Calculated properties

We ran HSE06 on K2NiF4-type RuBa2O4 in I4/mmm and found that its average DOS within approximately ±0.2 eV of the Fermi level is 0.428 states/eV per atom.